{"compound": "low-density a-InGaZnO₄ model with ρ = 4.75 g·cm⁻³", "system": "Ga atom (bonded to 4 O; 3.09 Å from the defect) at interstitial H (charge -1; as a hydroxyl; nearest metals Ga at 2.3 Å, Zn at 2.4 Å, In at 2.6 Å, Zn at 2.9 Å and In at 3.0 Å)", "method": "DFT (r2SCAN)", "remark": "such values missed their lab check; a learned potential made the glass; metals trap two of the electrons, and in HSE06 such forms are almost never as stable as charge +1; the sign means little, as η is near 1", "quadrupole coupling C_Q of ⁷¹Ga [MHz]": 14.0, "field-gradient asymmetry η": 0.98}